{"compound": "a free-standing (011) film of 5 cation layers cut from monoclinic (P21/c) HfO2", "system": "bare", "method": "PBEsol on r2SCAN+rVV10 geometries", "remark": "not checked against measurements", "specific surface energy (mean of both faces) [J/m2]": 1.8, "ΔE vs. bulk monoclinic (P21/c) [meV per cation]": 835.2, "size of the vacuum-level shift from one face to the other [eV]": 0.56}